Computed values

tetragonal TaNb₂C₃ (I4/mmm), (001) slab, 13.4 Å thick; SCAN (remark: doubtful: it includes the strain energy of another functional's geometry); specific surface energy 1.56 J/m^2
CeNi2GaAs (I4mm), (100) surface, 8.1 Å film; r²SCAN (remark: doubtful: it includes the strain energy of another functional's geometry); specific surface energy 1.40 J/m^2
trigonal Sc₂CS (P3m1), (112̄0) slab, 5.7 Å thick; PBE; specific surface energy 0.86 J/m^2
rhombohedral ordered PbS₀.₅Se₀.₅ (R3̄m), (112̄0) slab, 8.5 Å thick; SevenNet-l3i5 (machine-learned potential); specific surface energy 0.22 J/m^2
alpha-CTa₂, (112̄0) slab, 7.7 Å thick; PBEsol; specific surface energy 3.80 J/m^2
tetragonal titanium disulfide (TiS₂) (I4̄2d), (110) slab, 5.7 Å thick; PBE (remark: doubtful: the cells may differ in a second way, such as a distortion that only some of them made, so their differences needn't come from the stated change); specific surface energy 0.01 J/m^2
trigonal ordered Mg₀.₅Zn₀.₅O (P3m1), (112̄0) slab, 8.2 Å thick; r²SCAN; specific surface energy 1.35 J/m^2
monoclinic Si₂C₃ (C2/m), (001) slab, 12.7 Å thick; PBEsol; specific surface energy 1.17 J/m^2
beta-nickel(II) sulfide, (112̄0) slab, 18.8 Å thick; PBEsol; specific surface energy 0.81 J/m^2
D022-TiGa₃, (100) slab, 7.5 Å thick; MACE-MPA-0 (machine-learned potential); specific surface energy 1.34 J/m^2
monoclinic Li2ZrO3 (C2/c), (010) surface, 9.1 Å film; MACE-MPA-0+D3(BJ) (machine-learned potential); specific surface energy 2.52 J/m^2
tetragonal cupric oxide (CuO) (P4₂/mmc), (101) slab, 10.1 Å thick; PBE+D3(BJ) (remark: doubtful: it includes the strain energy of another functional's geometry); specific surface energy 0.97 J/m^2
rocksalt indium nitride, (001) slab, 13.9 Å thick; PBEsol; specific surface energy 0.93 J/m^2
CoAg (P-6m2), (11-20) surface, 9.2 Å film; LDA; specific surface energy 1.32 J/m^2
C54 titanium digermanide, (001) slab, 10.9 Å thick; LDA (remark: doubtful: it includes the strain energy of another functional's geometry); specific surface energy 1.93 J/m^2
rhombohedral InGaPAs (R3m), (112̄0) slab, 4.1 Å thick; PET-MAD-S 1.6 (machine-learned potential); specific surface energy 0.49 J/m^2
ZrTi2O (Cmmm), (100) surface, 7.0 Å film; PET-OMAD-S (machine-learned potential); specific surface energy 1.69 J/m^2
monoclinic BiSb₃Se₂Te₄ (Cm), (010) slab, 6.3 Å thick; r2SCAN+D4 (remark: doubtful: it includes the strain energy of another functional's geometry); specific surface energy 0.46 J/m^2
Co6Cu (R-3m), (11-20) surface, 6.1 Å film; EAM (force field); specific surface energy 2.19 J/m^2
Cs4NF (C2/m), (010) surface, 6.8 Å film; WC (remark: doubtful: it includes the strain energy of another functional's geometry); specific surface energy 0.12 J/m^2
tetragonal Ba₃In₂O₆ (I4/mmm), (101) slab, 12.3 Å thick; PBE (remark: doubtful: it includes the strain energy of another functional's geometry); specific surface energy 0.65 J/m^2
body-centered cubic niobium, (111) slab, 6.6 Å thick; optB88-vdW (remark: doubtful: it includes the strain energy of another functional's geometry); specific surface energy 2.57 J/m^2 [measured: Nb (Im-3m): mean surface energy 2.1 J/m² (high temperature, near melting point)]
trigonal Al₆SbP₂As₃ (P31m), (101̄0) slab, 18.1 Å thick; PBEsol; specific surface energy 0.79 J/m^2
cubic mercury telluride (F4̄3m), (110) slab, 4.7 Å thick; optB88-vdW (remark: doubtful: it includes the strain energy of another functional's geometry); specific surface energy 0.27 J/m^2